Simulation summary

Q: What does DFT-PBEsol give for a (100)-oriented surface of LaSc$_{2}$Ga$_{4}$ (Immm) (slab thickness = 8.1 Å)?
A: The surface energy is 1.40 J/m².